Simulation summary

* reactant complex (RC) for the ligand-exchange reaction HfH(CH₃O)₃ + BH₃ → HfH₂(CH₃O)₂ + BH₂OCH₃ in the gas phase, singlet state: ωB97X-D3(BJ) B–O distance (bond formed in the reaction) 3.50 Å, Mayer bond order of the B–O bond formed in the reaction 0.00
* first intermediate in the aqueous cleavage of the B-O bond of B(OH)2-OSi(OH)3 (a cluster model of borosilicate glass) by HF, no further explicit waters, etchant at 1 mol/L, associative path; at this point: adduct: B3LYP-D4/C-PCM B–O_LG distance (LG: leaving group) 1.484 Å, new-bond length d(B–F) 1.555 Å, ∠(new ligand–central atom–leaving group) 104 degrees